| Crystal | Space group | Method | Long-wavelength refractive index | ε∞ | Real refractive index (589 nm) | Optical birefringence (λ → ∞) | Refractive-index anisotropy at 589 nm | Abbe number |
|---|---|---|---|---|---|---|---|---|
| monoclinic C4H9ClO2S | P21/c | r²SCAN+rVV10 shifted to the HSE06 gap | 1.65 | 2.74 | 1.67 | 0.078 | 0.081 | 50 |
| Na2H2Se | C2/c | r²SCAN shifted to the HSE06 gap | 1.92 | 3.69 | 2.00 | 0.075 | 0.089 | 16 |